With r²SCAN, we obtain for NaLiV2Cl6 (R3) an average volume per atom of 21.1 Å³ per atom.
With r²SCAN+rVV10, we obtain for Ca2SbTeI5 (C2/m) an average volume per atom of 39.2 Å³ per atom.
With r²SCAN, we obtain for full-Heusler HfMnRh2 a calculated density of 11.66 g cm⁻³, an E_coh of 5.95 eV per atom and a DOS(EF) of 0.26 per eV per atom.
With r²SCAN+U, we obtain for Li5Mn4O10 (C2) a calculated density of 4.10 g cm⁻³ and an energy relative to the most stable decomposition products of 73 meV atom⁻¹.
Calculations on Hg2SiO3(CO3) (Pmc21) with r²SCAN yield an average volume per atom of 14.7 Å³ per atom.
Calculations on Pd2InAs (P4/mmm) with r²SCAN yield a calculated density of 8.85 g cm⁻³, an energy relative to the most stable decomposition products of 318 meV atom⁻¹, an E_coh of 3.55 eV per atom and a DOS(EF) of 0.59 per eV per atom.
With r²SCAN+rVV10, we obtain for CsRbPb2F6 (Pmc21) an enthalpy of formation of -2.72 eV per atom.
Calculations on MgFeCo2 (Fm-3m) with r²SCAN yield a calculated density of 6.75 g cm⁻³, an energy relative to the most stable decomposition products of 202 meV atom⁻¹, an E_coh of 3.87 eV per atom and a DOS(EF) of 0.84 per eV per atom.
With r²SCAN+rVV10, we obtain for CsGdHgS3 (Cmcm) an average volume per atom of 28.4 Å³ per atom.
With HSE06, we obtain for Rb2O (P63/mmc) a theoretical minimum direct band gap of 3.17 eV.
Calculations on RbBi2F7 (Cmmm) with r²SCAN with spin-orbit coupling yield a VB-edge spin splitting Δv from r2SCAN of 0.000 meV, a valence-band-edge Rashba constant calculated with r²SCAN of 0.00 eV Å, a r2SCAN spin splitting at the conduction band minimum of 0.000 meV, a CBM Rashba splitting parameter calculated with r²SCAN of 0.00 eV Å and a valley splitting Δv of the valence band edge at the r²SCAN level of 0.000 meV.
Calculations on FeMoO4Br (Imm2) with r²SCAN+U yield an average volume per atom of 18.7 Å³ per atom.
Calculations on CoAlF6 (R-3) (treated as non-magnetic) with r²SCAN+U yield an enthalpy of formation of -2.93 eV per atom.
Calculations on FeScF6 (R-3) (element: Fe) with PBEsol+U+V yield an average linear-response Hubbard U of 5.38 eV, a mean linear-response V (metal–ligand) of 1.19 eV and a d-projected weight at the valence-band maximum (VBM) within PBEsol+U+V of 21 %.
Calculations on NaYNiWO6 (P21) with r²SCAN+U yield a calculated density of 6.60 g cm⁻³ and an energy relative to the most stable decomposition products of 8 meV atom⁻¹.
With r²SCAN, we obtain for Tl2CdPdF6 (Fm-3m) a calculated density of 7.42 g cm⁻³, an energy relative to the most stable decomposition products of 24 meV atom⁻¹ and an E_coh of 3.41 eV per atom.
With r²SCAN, we obtain for Na2RuTaO6 (P21/c) a maximum altermagnetic splitting ΔE_max of 0.14 eV, an average altermagnetic spin splitting of 0.019 eV and an energy gain of the most stable altermagnetic configuration over the lowest non-altermagnetic one of 2.0 meV per magnetic atom.
With r²SCAN+rVV10, we obtain for ZrWTe (P4/nmm) an average volume per atom of 22.0 Å³ per atom.
Calculations on ZnCoMnO4 (Imma) with r²SCAN+U yield a calculated density of 5.74 g cm⁻³.
With r²SCAN, we obtain for β-Cu3Sb a calculated density of 8.84 g cm⁻³, an energy relative to the most stable decomposition products of 210 meV atom⁻¹, an E_coh of 3.35 eV per atom and a DOS(EF) of 0.26 per eV per atom.
With PBEsol+DMFT at 600 K with a fixed double counting, we obtain for ZrCo2Zn (Fm-3m) (double counting: fixed, kelvin: 600) a spectral weight on magnetic ions normalised to the total at the poorer edge of the DMFT energy gap, assigned 0 if there is no gap or a broad band sets it of 0.0 %.
With HSE06, we obtain for KNaSmNbO5 (P4/nmm) (remark: 4f levels left out) a theoretical electronic band gap of 4.97 eV.
With r²SCAN+rVV10, we obtain for RbTaS3 (Pnma) an average volume per atom of 24.5 Å³ per atom.
Calculations on Cs2HgZnF6 (Fm-3m) with HSE06 yield an average volume per atom of 17.2 Å³ per atom.
Calculations on PbAuF3 (Pnma) with HSE06 yield a theoretical minimum direct band gap of 4.13 eV.
With r²SCAN+U+V, we obtain for Cs2KNiF6 (I4/mmm) (element: Ni) an average linear-response Hubbard U (r2SCAN) of 6.54 eV and a r2SCAN linear-response inter-site V averaged over the ligands of 1.88 eV.
Calculations on DyNi4B4 (P42/nmc) with PBE (remark: 4f moments left out) yield a net magnetization of 0.00 Bohr magnetons per atom.
With PBE, we obtain for SrAuOBr (R3m) a net magnetization of 0.00 Bohr magnetons per atom.
With PBE, we obtain for HoAsS (Pnma) (remark: 4f moments left out) a net magnetization of 0.00 Bohr magnetons per atom.
Calculations on MgHSCl (P63mc) with r²SCAN+rVV10 yield a calculated density of 2.08 g cm⁻³ and an E_coh of 3.43 eV per atom.
Calculations on Cs2Fe2O3F2 (R-3c) with r²SCAN yield an average volume per atom of 23.3 Å³ per atom.
With HSE06, we obtain for Y2Se3 (C2/m) a theoretical minimum direct band gap of 2.54 eV and a calculated density of 4.77 g cm⁻³. Experimentally, Y2Se3 (Fddd) has a density of 5.13 g/cm³.